DFT results

[r²SCAN molecular dynamics] Si0.5Ge0.5(100) (2×1), H-capped on every dimer atom, with 3.3 nm⁻² of the H exchanged for Cl, recoil ejection of SiCl from the surface, 9.558 eV recoil along the outward surface normal applied to SiCl as a unit, 2 Si-Si and 1 Si-Ge surface bonds, Si 2.00 Å beneath the topmost atom, 1.22 nm² supercell, T = 0 K, single MD trajectory: SiCl displacement along the outward normal at t = 108.08 fs = 3.51 Å, SiCl displacement along the outward normal at t = 134.48 fs = 4.02 Å